Calculated properties

GaP (R-3m) by PBEsol+D3 (remark: doubtful: it includes the strain energy of another functional's geometry) => formation energy -0.29 eV/atom; vs measured: GaP (sphalerite, F-43m): formation enthalpy -24.4 kcal/mol, or -0.529 eV/atom (298 K, dissociation pressure)
Sc5Bi (Cmmm) by DFT-PBEsol => formation energy -0.26 eV/atom